Within r²SCAN, LiBa4Lu3H6O6 in Im-3m is found to have a computed E_gap of 3.26 eV. Within HSE, AgInGeS4 in I-4, #82 is found to have a computed E_gap of 2.71 eV. Within r²SCAN, LiScZr15O31 in P1, #1 is found to have a computed E_gap of 1.54 eV. Within r²SCAN, Cu15O8 in R-3m, #166 is found to have a computed E_gap of 0.00 eV. Within G0W0 with spin-orbit coupling, Ba5In3HfTa3O18 in P3m1 is found to have a computed E_gap of 4.16 eV. Ba2ZrNbO6 in P-6m2 was studied in r²SCAN, where its computed E_gap equals 0.91 eV. Sr4GeTe2 in I-42d, #122 was studied in r²SCANh, where its computed E_gap equals 1.73 eV. Within HSE, BaNiO2 in Cmcm, #63 is found to have a computed E_gap of 2.68 eV. alpha-gallia was studied in r²SCAN+rVV10, where its computed E_gap equals 3.59 eV. In experiments on it, the band gap is 5.1 eV (α, corundum). Within HSE, Zn3Si7P6 in I-43m, #217 is found to have a computed E_gap of 0.00 eV. HoSc3Se in Pbcm was studied in r²SCAN (remark: 4f levels left out), where its computed E_gap equals 0.00 eV. Within r²SCAN, Tm4RuPt11 in P4/m, #83 (remark: 4f levels left out) is found to have a computed E_gap of 0.00 eV. Within r²SCAN, K2CdOsO6 in Fm-3m, #225 is found to have a computed E_gap of 1.49 eV. Within HSE, Ag7CdMnIn7Te12Se4 in P1 is found to have a computed E_gap of 0.96 eV. Pr4Th3Ni3 in P6_3mc, #186 was studied in r²SCAN (remark: 4f levels left out), where its computed E_gap equals 0.00 eV. SrNb2Se4 in Pmmn, #59 was studied in HSE, where its computed E_gap equals 1.07 eV.